First-principles data

amorphous HfO2 surface with an OH density of 6.7 nm⁻², diethylzinc adsorbed on a full inhibitor layer of aniline (bound by aniline + OH* → C6H6N* + H2O; 4.2 per nm²), supercell area of 1.19 nm² by ωB97M-V//r2SCAN+rVV10 (remark: not checked against measurements; one patch of a glass that a learned potential made) → molecular adsorption energy, E(surface + molecule) − E(surface) − E(molecule) -0.68 eV